Q: What does r2SCAN+rVV10 give for Cu3In2AlTe6 in I-42d?
A: The net magnetic moment is 0.0 μB/atom.

Q: What does PBEsol give for WAl2 intermetallic in I4/mmm, No. 139?
A: The net magnetic moment is 0.0 μB/atom.

Q: What does r²SCAN give for Ba4Bi6O19 (barium bismuth oxide) in I23, No. 197?
A: The net magnetic moment is 0.0 μB/atom.

Task: estimate the r²SCAN result for orthorhombic TaBiO4.
Answer: net magnetic moment 0.0 μB/atom